Calculated properties

[DFT (r2SCAN)] AlCr2TiC2 (space group P63/mmc): maximum local moment m_max = 1.56 μB, saturation magnetic polarisation Js = 0.00 T, magnitude of the spin polarisation P at the Fermi energy = 0.00 %, energy by which FM order is favored over the best competing order = -38 meV per magnetic atom